DFT results

1. LaZrN2 (R-3m), Pb substituting for Zr, 1 in 7: GGA-PBEsol substitution energy 6.1 eV
2. SrMg6Ge2 (P4/mmm, #123), substitutional As impurity at the Ge site, 1/8 substitution: r²SCAN substitution energy -0.8 eV
3. LaZnC (C2/m), Au substituting for Zn, 1 in 8: r²SCAN substitution energy -0.8 eV
4. In4N2PAs (P-42m), Si substituting for P, 1 in 4: SCAN+rVV10 (remark: doubtful: it includes the strain energy of another functional's geometry) substitution energy 1.9 eV
5. V7Al (R-3m, #166), substitutional Si impurity at the Al site, 1/4 substitution: r2SCAN+D3(BJ) (remark: doubtful: it includes the strain energy of another functional's geometry) substitution energy -0.9 eV
6. BaNi2P2O8 (R-3, #148), substitutional Ge impurity at the P site, 1/8 substitution: GGA-PBEsol (remark: not the ground state) substitution energy 3.6 eV
7. Zr3AlS (Cmcm, #63), substitutional Hf impurity at the Zr site (15-fold site), 1/18 substitution: TM (remark: doubtful: it includes the strain energy of another functional's geometry) substitution energy 0.2 eV
8. α-tin monoxide (P4/nmm, #129), substitutional Si impurity at the Sn site, 1/16 substitution: optB88-vdW (remark: doubtful: it includes the strain energy of another functional's geometry) substitution energy 0.1 eV
9. lanthanum zirconate (La2Zr2O7) (Fd-3m, #227), substitutional Sc impurity at the La site, 1/8 substitution: r²SCAN substitution energy 0.7 eV
10. double perovskite Sr2AlTaO6 (Fm-3m), As substituting for Al, 1 in 4: GGA-PBEsol substitution energy 6.8 eV
11. ordered GaP0.75As0.25 (P222_1, #17), substitutional Ge impurity at the As site, 1/4 substitution: BEEF-vdW (remark: doubtful: it includes the strain energy of another functional's geometry) substitution energy 1.3 eV
12. La2PtGe3 (Pmm2, #25), substitutional Ca impurity at the La site (next to 8 Ge and 4 Pt), 1/8 substitution: HSE substitution energy 1.0 eV
13. Sn4AsTe7 (P-3m1, #164), substitutional P impurity at the Te site (site 4 of 4), 1/21 substitution: r2SCAN+rVV10 substitution energy 0.7 eV
14. CaCuO2 (P4/mmm), Ru substituting for Cu, 1 in 8: HSE (remark: doubtful: it includes the strain energy of another functional's geometry) substitution energy -2.4 eV
15. Ti4RuNi3 (P4/mmm, #123), substitutional Co impurity at the Ru site, 1/4 substitution: GGA-PBEsol substitution energy 0.5 eV
16. rhombohedral Ba2BiTaO6, substitutional Zr impurity at the Ta site, 1/4 substitution: r2SCAN-L (remark: doubtful: it includes the strain energy of another functional's geometry) substitution energy 0.6 eV
17. V2Si2O7 (C2/m, #12), substitutional B impurity at the Si site, 1/6 substitution: r²SCAN substitution energy 1.8 eV
18. Ta3B2 (P4/mbm, #127), substitutional Ir impurity at the Ta site (6-fold site), 1/18 substitution: GGA-PBEsol substitution energy 1.8 eV
19. YPt3P (Pm, #6), substitutional As impurity at the P site, 1/6 substitution: HSE substitution energy 0.9 eV
20. YRu2CP (C2/c, #15), substitutional Ca impurity at the Y site, 1/6 substitution: r²SCAN substitution energy 1.0 eV
21. La2Te5 (P21/m), Se substituting for Te (site 5 of 5), 1 in 20: r2SCAN+D4 (remark: doubtful: it includes the strain energy of another functional's geometry) substitution energy 0.1 eV
22. Cs2Li2TiO4 (P-1, #2), substitutional N impurity at the O site (site 2 of 4), 1/16 substitution: SevenNet-0+D3(BJ) (machine-learned potential) substitution energy 5.0 eV
23. LiFeO3 (P1, #1), substitutional Co impurity at the Fe site (site 2 of 2), 1/6 substitution: r2SCAN+rVV10 (remark: not the ground state; doubtful: it includes the strain energy of another functional's geometry) substitution energy 1.6 eV
24. GaAl2AsSb2 (P3m1, #156), substitutional Zn impurity at the Al site (site 1 of 4), 1/16 substitution: r2SCAN+rVV10 substitution energy 0.8 eV